Crystal	Case	Method	Remark	Solute binding energy relative to a substitutional site in bulk Ir, negative if bound [eV]
manganese at the Σ9 (221)[1-10] symmetric tilt grain boundary in fcc iridium	Ir substitutional site, 1.7 Å off the boundary plane, 1 solute/0.89 nm²	r²SCAN	this method missed its lab check	0.04